Calculated properties

Crystal  Symmetry  System  Functional  Remark  Result
HfSiO4  I41/amd  vacancy of Si, net spin 1 μB at charge -3 and 0 μB at charge -4, in a metastable form at charge -4  HISS  one charge is never the lowest (negative U); such values missed their lab check  photon energy of vertical emission on electron capture at charge -3, if radiative 2.60 eV; vertical optical ionization energy, electron to the conduction band, initial charge state -4 6.19 eV; vertical PL energy, valence band hole captured by the defect at q = -4 2.02 eV; vertical photoionization energy for hole emission from charge state -3 5.61 eV
beta-Ga2O3  C2/m  S on O's site, in its lowest form at each charge  DD-r2SCAN  not checked against measurements  Ω_rel at q = 0 11.1 Å³; strain derivative of the formation energy in charge state 0 under tensile biaxial strain in the (001) plane -124 meV/%; dE_f/dε (uniaxial stress ∥ [100], tensile ε > 0, q = 0) -6 meV/%
AlI on the mixed aluminum/rhodium-terminated RhAl (110) surface  -  -  rev-vdW-DF2  this method missed its lab check on binding energies  Gibbs adsorption energy within the harmonic approximation at 200 °C and 10 Pa -1.86 eV; Gibbs adsorption energy within the harmonic approximation at 300 °C and 10 Pa -1.61 eV; Gibbs adsorption energy within the harmonic approximation at 400 °C and 10 Pa -1.36 eV
splitting of a free SiHF3 molecule into neutral SiHF2 and F fragments  -  -  ωB97M-V//ωB97X-D3(BJ)  not checked against measurements  0 K bond dissociation energy 7.00 eV
bare Mo(110)  -  reaction MoCl5 → MoCl4* + Cl* at a full inhibitor layer of 2,2,6,6-tetramethyl-3,5-heptanedione (enol) (bound by Hthd → C11H19O2* + ½ H2; 1.3 per nm²), 1.54 nm² cell  rev-vdW-DF2//r2SCAN+rVV10  not checked against measurements; other bonds change too  energy of the adsorbed products relative to the separated reactants -6.67 eV
ZnO  P63mc  Li_i at the (10-10) IDB*, defect charge of +1  DFT (r2SCAN)  not checked against measurements  segregation energy for the most stable site in the planar fault, with negative values meaning binding -0.263 eV
a-InGaO (In:Ga = 1:2)  -  O atom (bonded to 1 In and 2 Ga; 3.25 Å from the defect) at an O vacancy (charge +2; the missing O was bonded to 1 In and 2 Ga; nearest metals Ga at 1.7 Å, Ga at 1.9 Å, In at 2.2 Å, In at 3.2 Å and Ga at 3.5 Å)  LAK on r2SCAN geometries  such values missed their lab check; a learned potential made the glass  NQCC C_Q for ¹⁷O 5.85 MHz
amorphous Ga-Zn oxide (Ga:Zn = 5:1)  -  O atom (bonded to 2 Ga and 1 Zn; 3.64 Å from the defect) at an O vacancy (charge +2; the missing O was bonded to 3 Ga and 1 Zn; nearest metals Ga at 1.9 Å, Zn at 2.4 Å, Ga at 2.4 Å, Ga at 2.5 Å and Ga at 3.2 Å)  HSE06 on r2SCAN geometries  such values missed their lab check; a learned potential made the glass  NQCC C_Q for ¹⁷O 3.80 MHz
reaction of adsorbed TiBr4 with adsorbed AlH3 to give adsorbed AlH3Br and adsorbed TiBr3 on Al-terminated γ-TiAl(110)  -  -  rev-vdW-DF2  this method puts whole depositions too far uphill; a bond is so stretched that an adsorbate may be little more than its pieces  reaction energy for separately adsorbed reactants and products -0.27 eV
wurtzite GaN with Sc on 16.7% of the cation sites  -  (0001) film at -2% biaxial strain, one quasi-random Ga40Sc8N48 cell  r2SCAN+rVV10  -  ρ 5.761 g/cc; effective frequency of polar phonons polarized perpendicular to c 570 cm-1; effective polar phonon frequency for E ∥ c 533 cm-1
gas-phase reaction TaOCl3 → TaOCl2 + Cl  -  -  r2SCAN-D4//PBE0-D3(BJ)  -  BDE at 298 K 477.0 kJ mol⁻¹
chlorinated α-Al2O3(0001), with 5.1 terminal Cl and 5.1 bridging OH per nm²  -  etch step *AlCl + *OH + HCl(g) → *AlCl-Cl + H2O(g) (HCl turning OH into H2O), A = 1.37 nm² per surface cell  HSE06-D3(BJ)//r2SCAN+rVV10  not checked against measurements; includes a rearrangement after desorption  overall barrier including desorption (largest rise from any state to a later one) 1.42 eV
pair of neutral Al atoms in vacuum  -  lowest state found, E_int/Vnn, with Vnn the nuclear repulsion energy  scalar-relativistic r2SCAN  not checked against measurements  screening function φ(0.8 Å) 0.0346; screening function φ(0.9 Å) 0.0253; screening function φ(1 Å) 0.0192; screening function φ(1.1 Å) 0.0149; screening function φ(1.2 Å) 0.0118; screening function φ(1.3 Å) 0.00935
the reaction SiHN(C(CH3)(NCH3))(CH3)* → Me-amd* + SiH* on Ru(10-15)  -  Me-amd: N,N'-dimethylacetamidinate  optB88-vdW//rev-vdW-DF2  the same calculation in rev-vdW-DF2 missed its lab check; a lower path, on which other bonds change too, may exist  activation energy from the adsorbed reactant 0.88 eV
gaseous MoFCl4  -  name: tetrachlorofluoromolybdenum  binary-encounter-Bethe (BEB) theory on Hartree-Fock orbitals with an ωB97M-V threshold  not checked against measurements; its ionization threshold is unsure; Hartree-Fock's electronic state may differ from DFT's  total electron ionization cross section at 10 eV 0.0248 Å²; total electron ionization cross section at 12 eV 0.318 Å²; total electron ionization cross section at 15 eV 1.56 Å²; total electron ionization cross section at 20 eV 5.20 Å²; total electron ionization cross section at 30 eV 10.6 Å²; total electron ionization cross section at 50 eV 15.1 Å²
Hf(MeCp)2Me(OMe) adsorbed on Si(100)-(2×1), with one Cl on each dimer atom  -  molecular adsorption, coverage 0.42 nm⁻²  RPBE-D3//r2SCAN+rVV10  not checked against measurements; at best metastable, as a reacted form is lower in r2SCAN+rVV10  energy of adsorption, negative when adsorption is favorable -0.53 eV
tetragonal WSi2  -  after r2SCAN structural relaxation  r2SCAN + Boltzmann transport with a constant relaxation time  this method missed its lab check on Hall coefficients for a constant mean free path  ordinary RH (B ∥ a, B → 0, 295 K) -8.80 ×10⁻¹⁰ m³/C; ordinary Hall resistivity per unit field ρH/B at 295 K for weak B along c (negative for electron-like conduction) 37.6 ×10⁻¹⁰ m³/C; orientation-averaged normal Hall coefficient at 295 K (low field, negative for n-type conduction) 6.66 ×10⁻¹⁰ m³/C
interstitial H near the interface of amorphous Al2O3 on β-Ga2O3(-201)  -  1.2 Å into the amorphous Al2O3 from interface 2, bonded to 1 O at charge +1, bonded to 1 Ga at charge -1  HISS  one site in one model; the same calculation in HSE06 missed its lab check  ε(+1/-1) − E_VBM(β-Ga2O3) 4.72 eV
gaseous ZrCl3(OPh)  -  -  PBE0-D3(BJ)  -  total dipole moment 2.82 D; ε_HOMO -7.25 eV; calculated E_LUMO − E_HOMO 5.16 eV; ZPE 258.6 kJ mol⁻¹; standard absolute molar entropy, 298 K 491 J/(mol K); strongest infrared absorption peak, harmonic wavenumber 1307 cm-1
the gas-phase dissociation GaMe(tBu) → GaMe + tBu  -  -  PBE0-D3(BJ)//ωB97X-D3(BJ)  not checked against measurements  0 K bond dissociation energy 0.93 eV
underdense amorphous InGaZnO4 of density 4.75 g/cm³  -  O atom (bonded to 2 In, 1 Ga and 1 Zn at 1.89 to 2.40 Å), quenched, defect-free, sample ID 1  HSE06 on r2SCAN geometries  such values missed their lab check; a learned potential made the glass  NQCC C_Q for ¹⁷O -3.07 MHz
gas-phase dissociative ionization e⁻ + Zr(NEt2)2 → Zr(NEt2) + NEt2⁺ (rearranged) + 2 e⁻  -  -  r2SCAN-D4//ωB97X-D3(BJ)  not checked against measurements; a ground state's spin is unsure  0 K thermochemical limit for the reaction 9.10 eV
Cu2TiP  I41/amd  after r2SCAN structural relaxation  DFT (r2SCAN)  -  average Fermi velocity 3.47 ×10⁵ m/s
bond-breaking step HCOOH* → CHOH* + O* on chlorine-precovered rhodium (111), 6.0 Cl nm⁻²  -  lateral cell area: 1.01 nm²  RPBE//rev-vdW-DF2  not checked against measurements  reaction energy for separately adsorbed reactants and products 0.96 eV